First-principles data

| Formula | Space group | Case | Functional | Remark | Result |
|---|---|---|---|---|---|
| β-Si3N4 | P63/m | Al on Si's site next to a vacancy of N, on the N site with 3 Si neighbours at a mean 1.73 Å, net spin 0 μB at charge 0 and 1 μB at charge -1 | DD-r2SCAN | such barriers missed their lab check, and real ones can be far lower | Marcus-theory energy barrier to electron capture, initial charge 0 0.64 eV; nonradiative hole capture barrier in the Marcus approximation, charge state -1 before capture 1.88 eV |
| tetragonal SrTiO3 | I4/mcm | Tc on Ti's site, charge +2, spin 1/2, about C1 symmetry, nucleus: Tc with 6 O at 1.82 to 1.98 Å, part of the defect and with the most spin | PBEsol on HSE06 geometries | not checked against measurements; some of the distortion may be the host's own | C$_{Q}$(⁹⁹Tc) -3.57 MHz |
| ligand-exchange pathway from NbH$_{3}$Cl$_{2}$ + SiH$_{4}$ to NbH$_{4}$Cl + SiH$_{3}$Cl in the gas phase | - | - | ωB97M-V//ωB97X-D3(BJ) | - | transmission coefficient κ (Eckart tunneling, highest TS, 100 °C) 1; transmission coefficient κ (Eckart tunneling, highest TS, 200 °C) 1; transmission coefficient κ (Eckart tunneling, highest TS, 300 °C) 1; transmission coefficient κ (Eckart tunneling, highest TS, 400 °C) 1 |
| Al$_{3}$Nb | I4/mmm, #139 | vacancy-assisted cobalt migration, Al-site substitutional–vacancy pair, vacancy also on the Al site | DFT (r2SCAN) | not checked against measurements | solute–vacancy binding energy (positive = attractive) -0.12 eV |
| α-Al$_{2}$O$_{3}$(0001) hydroxylated to 15.3 bridging OH/nm² | - | reaction O-SiH(NMe2)2* + H2O → O-SiH(NMe2)(OH)* + HNMe2 (co-reactant's ligand exchange; following O-H* + SiH(NMe2)3 → O-SiH(NMe2)2* + HNMe2; the grafted Si is bonded to one O of the surface), 1.37 nm² surface cell | r2SCAN+rVV10 | - | newly formed Si–O bond distance in the final state 1.65 angstrom |
| amorphous indium zinc oxide with an atomic In:Zn ratio of 1:5 | - | Zn atom (neighbours O at 1.91, 1.94 and 1.96 Å; H at 1.67 Å; nearest metal Zn at 2.76 Å; 1.67 Å from the defect) at interstitial H (charge -1; as H on metal; nearest metals Zn at 1.7 Å, Zn at 1.7 Å, Zn at 1.9 Å, Zn at 3.1 Å and Zn at 3.2 Å) | r2SCAN ΔSCF | not checked against measurements; a learned potential made the glass; usually not the lowest form at this charge; without the cell's charged background, about 0.2 eV higher per unit of positive charge | Zn 2p core-level shift (CLS) from the mean Zn binding energy in the pristine film 0.47 eV |
| Al3Sc | Pm-3m | randomly placed Rh atoms on Al sites, 12.0 per 100 lattice sites, or 16% of the Al sites | r2SCAN on PBEsol geometries | - | rough proportion of the projected density of states (PDOS) at the Fermi energy due to scandium 46 %; rough proportion of the projected density of states (PDOS) at the Fermi energy due to aluminum 18 %; rough proportion of the projected density of states (PDOS) at the Fermi energy due to rhodium 35 % |
| Co substituting for Cu at the coincidence interface of Al-terminated θ-CuAl2(001) with Ta-terminated WC-type TaN(0001) | - | substituting on the most open Cu site, one solute atom per 1.08 nm², matched at 3:15 surface cells, rotated by 15°, TaN strained by 0.1% and -3.7% | DFT (r2SCAN) | not checked against measurements; an idealized interface, with no sites tried inside the TaN | solute binding energy relative to a substitutional site in bulk CuAl$_{2}$, negative if bound 0.22 eV |
| α-cristobalite SiO2(101) with 4.9 single silanols per nm² | - | band of the rock of CH3 bonded to C (mixed with the C-O stretch of O bonded to C and Hf; the 2nd highest in wavenumber of 5 such; 2 modes per cell) at the reacting site after the step O-H* + Hf(OiPr)4 → O-Hf(OiPr)3* + iPrOH, 1.6 nm² cell | r2SCAN+rVV10 | not checked against measurements; the product may have lower forms | surface-normal component of the infrared intensity per cell 5.7 km/mol |
| proton-transfer transition state of the gas-phase ligand exchange AlH(CH$_{3}$)$_{2}$ + (CH$_{3}$)$_{3}$CNH$_{2}$ → Al((CH$_{3}$)$_{3}$CNH)(CH$_{3}$)$_{2}$ + H$_{2}$ | - | singlet PES | ωB97X-D3(BJ) | - | forming H–H bond length 1.00 angstrom; MBO of the forming H–H bond 0.49 |
| NTa$_{2}$ | P$\bar{3}$m1, #164 | free-standing (10$\bar{1}$0) nanofilm (thickness 1.24 nm), 14-layer slab, Ta-terminated on both sides, outermost Ta–Ta interlayer spacing 0.89 Å before relaxation | RPBE on rescaled r2SCAN geometries | functionals differ widely on its moments | largest atomic moment, m$_{max}$ 0.00 μ_B |
| reaction chd* → cyclo[CH2CHCHCHCHCH]* + H* on Ru(0001) precovered with 3.1 Me-amd per nm² | - | 1.59 nm² cell, Me-amd: N,N'-dimethylacetamidinate, chd: 1,3-cyclohexadiene | harmonic transition-state theory on optB88-vdW//rev-vdW-DF2 | the same calculation in rev-vdW-DF2 missed its lab check on clean surfaces' barriers; any barrier to entering the layer is left out; may be too fast, as any rise to the separated fragments isn't counted | log10 of the reactive uptake coefficient at 300 °C, excluding site blocking by the layer -8.9 |